r2SCAN+rVV10 on rescaled rev-vdW-DF2 geometries gives stepped Mo(321) with one Mo atom at a depth of 2.3 Å replaced by Sc (remark: the same calculation in rev-vdW-DF2 missed its lab check on pure metals) a substitutional energy of Sc at the Mo site (μ_Sc and μ_Mo from the pure solids) of -0.07 eV and a solute segregation energy (zero at the corresponding site 4.0 Å deep, negative where this site is more stable) of 0.00 eV. BEEF-vdW on rescaled rev-vdW-DF2 geometries predicts that substitutional Rh replacing one Ti atom at a depth of 2.2 Å beneath the TiN(100) surface (remark: the same calculation in rev-vdW-DF2 missed its lab check on pure metals) has a substitutional energy of Rh at the Ti site (μ_Rh and μ_Ti from the pure solids) of 5.17 eV and a solute segregation energy (zero at the corresponding site 4.2 Å deep, negative where this site is more stable) of -0.38 eV. rev-vdW-DF2 predicts that Pd_Al in IrAl(110) (top surface layer, Al/Ir-terminated) (remark: this method missed its lab check on pure metals) has a substitutional energy of Pd at the Al site (μ_Pd and μ_Al from the pure solids) of 2.23 eV and a solute segregation energy (zero at the corresponding site 4.4 Å deep, negative where this site is more stable) of -0.83 eV. r2SCAN+rVV10 on rescaled rev-vdW-DF2 geometries gives Ir in place of one Co atom 2.1 Å below the Al/Co-terminated CoAl(110) surface (remark: the same calculation in rev-vdW-DF2 missed its lab check on pure metals; the slab may have a lower magnetic state) an Ir-on-Co substitutional formation energy E_form with chemical potentials from the elemental solids (Co ferromagnetic) of -0.88 eV and a solute segregation energy (zero at the corresponding site 4.1 Å deep, negative where this site is more stable) of -0.01 eV. BEEF-vdW on rescaled rev-vdW-DF2 geometries gives Si/Ti-terminated C54-TiSi2(131) with one Ti atom at 2.8 Å depth replaced by Ag (axes a < b < c) (remark: the same calculation in rev-vdW-DF2 missed its lab check on pure metals) a substitutional energy of Ag at the Ti site (μ_Ag and μ_Ti from the pure solids) of 3.45 eV and a solute segregation energy (zero at the corresponding site 4.6 Å deep, negative where this site is more stable) of 0.25 eV. r2SCAN+rVV10 on rescaled rev-vdW-DF2 geometries gives one nickel atom incorporated on the titanium sublattice of TiSi at 5.1 Å below the Si/Ti-terminated (210) face (axes b < c < a) (remark: the same calculation in rev-vdW-DF2 missed its lab check on pure metals) an E_f(Ni_Ti) referenced to solid Ti and FM bulk Ni of 2.42 eV. RPBE on rescaled rev-vdW-DF2 geometries gives Sc in place of one Ru atom 3.0 Å below the Ru(10-10) surface (remark: the same calculation in rev-vdW-DF2 missed its lab check on pure metals) a substitutional energy of Sc at the Ru site (μ_Sc and μ_Ru from the pure solids) of -0.42 eV and a solute segregation energy (zero at the corresponding site 4.6 Å deep, negative where this site is more stable) of -0.19 eV. rev-vdW-DF2 gives Hf-substituted ZrSi2(021) (Si-terminated, one Si → Hf, site depth 5.6 Å) (axes c < a < b, Hf relaxes off the site) (remark: this method missed its lab check on pure metals) a substitutional energy of Hf at the Si site (μ_Hf and μ_Si from the pure solids) of 1.60 eV. rev-vdW-DF2 gives Si-terminated hexagonal MoSi2(10-11) with one Mo atom 1.7 Å below the surface replaced by Rh (remark: this method missed its lab check on pure metals) a substitutional energy of Rh at the Mo site (μ_Rh and μ_Mo from the pure solids) of -0.14 eV and a solute segregation energy (zero at the corresponding site 4.6 Å deep, negative where this site is more stable) of -0.50 eV. r2SCAN+rVV10 on rescaled rev-vdW-DF2 geometries predicts that one scandium atom incorporated on the silicon sublattice of CoSi at 3.0 Å below the Co/Si-terminated (100) face (remark: the same calculation in rev-vdW-DF2 missed its lab check on pure metals; the slab may have a lower magnetic state; the clean slab may be magnetic) has a substitutional energy of Sc at the Si site (μ_Sc and μ_Si from the pure solids) of 0.99 eV. BEEF-vdW on rescaled rev-vdW-DF2 geometries predicts that Zn-substituted NiAl(100) (Al-terminated, one Al → Zn, site depth 2.9 Å) (remark: the same calculation in rev-vdW-DF2 missed its lab check on pure metals; the clean slab may be magnetic) has a substitutional energy of Zn at the Al site (μ_Zn and μ_Al from the pure solids) of 0.70 eV. BEEF-vdW on rescaled rev-vdW-DF2 geometries gives Co/Si-terminated CoSi2(110) with one Si atom in the outermost plane replaced by Ta (remark: the same calculation in rev-vdW-DF2 missed its lab check on pure metals) a substitutional energy of Ta at the Si site (μ_Ta and μ_Si from the pure solids) of 1.06 eV and a solute segregation energy (zero at the corresponding site 3.8 Å deep, negative where this site is more stable) of 0.52 eV. rev-vdW-DF2 predicts that Ir-substituted NbSi2(10-12) (Si-terminated, one Si → Ir, site depth 0.4 Å) (remark: this method missed its lab check on pure metals) has a substitutional energy of Ir at the Si site (μ_Ir and μ_Si from the pure solids) of 1.16 eV and a solute segregation energy (zero at the corresponding site 4.1 Å deep, negative where this site is more stable) of -0.29 eV. PBEsol on r2SCAN geometries predicts that Be on W's site in amorphous Ta40W35Si25 (mean over sites) (remark: not checked against measurements; a learned potential made the glass; only 2 sites gave a value) has an E_sub (vs. bulk Be and bulk W) of 0.21 eV. BEEF-vdW on rescaled rev-vdW-DF2 geometries gives Pd in place of one W atom 1.2 Å below the Si-terminated tetragonal WSi2(112) surface (remark: the same calculation in rev-vdW-DF2 missed its lab check on pure metals) a substitutional energy of Pd at the W site (μ_Pd and μ_W from the pure solids) of 0.48 eV and a solute segregation energy (zero at the corresponding site 5.1 Å deep, negative where this site is more stable) of -0.89 eV.